Calculated properties

Task: estimate the r2SCAN result for CrCa5N5 (Pbcm, No. 57).
Answer: electrons per atom (filled shells, Cr 3d) 4.3, band centre from the valence band top (filled shells, Cr 3d) -4.37 eV, electrons per atom (filled shells, N 2p) 4.6 and band centre from the valence band top (filled shells, N 2p) -3.32 eV

Task: estimate the r2SCAN+rVV10 result for Cs2Na3I5 (C2/m).
Answer: electrons per atom (filled shells, Cs 5p) 6.0, band centre from the valence band top (filled shells, Cs 5p) -7.11 eV, electrons per atom (filled shells, I 5p) 5.7 and band centre from the valence band top (filled shells, I 5p) -0.84 eV

Q: What does r2SCAN give for SnInPt4La2 (P-3m1, No. 164)?
A: The electrons per atom (filled shells, Sn 5p) is 2.7 and the band centre from the Fermi level (filled shells, Sn 5p) is -3.60 eV.

Q: What does r2SCAN give for CoLaC2 (Amm2, No. 38)?
A: The electrons per atom (filled shells, La 5d) is 1.9, the band centre from the Fermi level (filled shells, La 5d) is -3.50 eV, the electrons per atom (filled shells, La 4f) is 0.2, the band centre from the Fermi level (filled shells, La 4f) is -2.13 eV, the electrons per atom (filled shells, Co 3d) is 7.8 and the band centre from the Fermi level (filled shells, Co 3d) is -1.65 eV.

Q: What does r2SCAN+rVV10 give for AgCuZnSiTe4 (I-4)?
A: The electrons per atom (filled shells, Si 3p) is 2.5, the electrons per atom (filled shells, Te 5s) is 1.8, the band centre from the valence band top (filled shells, Te 5s) is -11.81 eV, the electrons per atom (filled shells, Te 5p) is 4.6 and the band centre from the valence band top (filled shells, Te 5p) is -3.29 eV.

Q: What does r2SCAN give for Ba7RhB6O18 (R-3, No. 148)?
A: The electrons per atom (filled shells, Ba 5p) is 5.9, the band centre from the valence band top (filled shells, Ba 5p) is -10.73 eV, the electrons per atom (filled shells, Rh 4d) is 7.0, the band centre from the valence band top (filled shells, Rh 4d) is -2.80 eV, the electrons per atom (filled shells, B 2p) is 1.1 and the band centre from the valence band top (filled shells, B 2p) is -4.19 eV.

Task: estimate the r2SCAN result for Ca4LiF10 (C2/m, No. 12).
Answer: electrons per atom (filled shells, F 2p) 5.7 and band centre from the valence band top (filled shells, F 2p) -1.23 eV

Q: What does r2SCAN+U give for CrV3Sb2P6O24 (P1, No. 1)?
A: The electrons per atom (filled shells, Cr 3d) is 4.0, the band centre from the valence band top (filled shells, Cr 3d) is -3.45 eV, the electrons per atom (filled shells, V 3d) is 3.0, the band centre from the valence band top (filled shells, V 3d) is -2.38 eV, the electrons per atom (filled shells, Sb 5s) is 1.8 and the band centre from the valence band top (filled shells, Sb 5s) is -7.73 eV.

Task: estimate the r2SCAN result for Pd4Pt5Zn (P4/mmm).
Answer: electrons per atom (filled shells, Pd 4d) 9.2, band centre from the Fermi level (filled shells, Pd 4d) -2.72 eV, electrons per atom (filled shells, Pt 5d) 9.0, band centre from the Fermi level (filled shells, Pt 5d) -3.09 eV, electrons per atom (filled shells, Zn 3d) 10 and band centre from the Fermi level (filled shells, Zn 3d) -7.20 eV

Q: What does r2SCAN+rVV10 give for C14H11ClN2O (P-1, No. 2)?
A: The electrons per atom (filled shells, C 2p) is 2.7, the band centre from the valence band top (filled shells, C 2p) is -5.02 eV, the electrons per atom (filled shells, H 1s) is 0.6, the band centre from the valence band top (filled shells, H 1s) is -6.41 eV, the electrons per atom (filled shells, O 2p) is 4.7 and the band centre from the valence band top (filled shells, O 2p) is -4.30 eV.

Task: estimate the r2SCAN result for Sb6O7(SO4)2 (Ccc2).
Answer: electrons per atom (filled shells, Sb 5s) 1.6, band centre from the valence band top (filled shells, Sb 5s) -5.77 eV, electrons per atom (filled shells, Sb 5p) 1.4, band centre from the valence band top (filled shells, Sb 5p) -3.66 eV, electrons per atom (filled shells, O 2p) 4.9 and band centre from the valence band top (filled shells, O 2p) -3.31 eV

Q: What does r2SCAN give for Ga2Pt6Ni (C2/m, No. 12)?
A: The electrons per atom (filled shells, Ni 3d) is 8.7, the band centre from the Fermi level (filled shells, Ni 3d) is -2.25 eV, the electrons per atom (filled shells, Pt 5d) is 9.0, the band centre from the Fermi level (filled shells, Pt 5d) is -3.54 eV, the electrons per atom (filled shells, Ga 4s) is 1.2 and the band centre from the Fermi level (filled shells, Ga 4s) is -7.86 eV.